When a (10-10) slab of Zr2TiAl3 (space group #194) (film 14.0 angstroms in thickness) is calculated with r²SCAN+SOC, the work function φ is 3.87 eV.
When the (010) surface of CoAl2Si2 (space group C2/m) (5.5 Å film) is calculated with HISS, the work function φ is 4.91 eV.
When the (001) surface of MnPd4 (space group I4/m) (7.8 Å film) is calculated with PBEsol (remark: not the ground state), the work function φ is 4.91 eV.
We ran HSEsol on the (101) surface of Sr2Cu (space group I4/mcm) (10.3 Å film) and found that its work function φ is 2.57 eV.
We ran LDA on the (10-11) surface of Mg4YCu2 (space group R-3m) (8.1 Å film) and found that its work function φ is 3.74 eV.
When a (11-20) slab of In2Ga2PSb3 (space group #166) (film 9.9 angstroms in thickness) is calculated with r²SCAN+SOC, the work function φ is 4.43 eV.
We ran LDA on a (110) slab of MoCr4 (space group #87) (film 9.1 angstroms in thickness) and found that its work function φ is 3.65 eV.
We ran PBEsol on a (0001) slab of CrRh3 (space group #194) (film 4.2 angstroms in thickness) and found that its work function φ is 5.05 eV.
We ran PBEsol on a (10-10) slab of Zr6CuTe2 (space group #189) (film 6.6 angstroms in thickness) and found that its work function φ is 3.63 eV.
We ran r²SCAN+SOC on the (110) surface of YRhGe (space group Pnma) (5.4 Å film) and found that its work function φ is 3.51 eV.
When a (010) slab of NiB (space group #62) (film 8.9 angstroms in thickness) is calculated with r2SCAN, the work function φ is 5.39 eV.
We ran PBEsol on the (10-10) surface of Co2Pd (space group P-62m) (7.8 Å film) and found that its work function φ is 4.64 eV.
When a thin (001)-oriented layer of Sc3Ir2Ga4 (roughly 14 angstroms thick, using the ordered phase's crystallographic axes, outermost gallium atoms replaced by lead) is calculated with r2SCAN, the work function φ is 3.83 eV.
When a (001) slab of Ir2RhAl8 (space group #71) (film 11.4 angstroms in thickness) is calculated with r²SCAN+SOC, the work function φ is 4.66 eV.
We ran PBEsol on a (010) slab of Ta3V2Mo3 (space group #71) (film 9.0 angstroms in thickness) and found that its work function φ is 4.76 eV.
We ran r2SCAN on a (11-20) slab of MgSc2Pd4Sn (space group #166) (film 11.4 angstroms in thickness) and found that its work function φ is 3.97 eV.
When a (110) slab of CaYPt2 (space group #123) (film 9.8 angstroms in thickness) is calculated with PBEsol, the work function φ is 3.18 eV.
We ran r2SCAN on a (110) slab of V4Pt5Au (space group #123) (film 5.7 angstroms in thickness) and found that its work function φ is 4.92 eV.
We ran v2-sregTM on a (001) slab of Y5Ir2 (space group #15) (film 7.1 angstroms in thickness) and found that its work function φ is 3.22 eV.
We ran WC on the (101) surface of Pd5Cu4 (space group I4/mmm) (13.4 Å film) and found that its work function φ is 4.84 eV.
We ran optB88-vdW on a sheet of SnGeIn4Te8 (space group C2/m) (1 layer) and found that its work function φ is 5.20 eV.
When a (010) slab of MnPt2Zn8 (space group #71) (film 7.0 angstroms in thickness) is calculated with r²SCAN+rVV10 (remark: not the ground state), the work function φ is 4.43 eV.
We ran r2SCAN on a (001) slab of Hf6MnZn5 (space group #71) (film 6.8 angstroms in thickness) and found that its work function φ is 4.47 eV.
We ran r2SCAN on a (110) slab of Y4AuAl3 (space group #123) (film 5.0 angstroms in thickness) and found that its work function φ is 3.14 eV.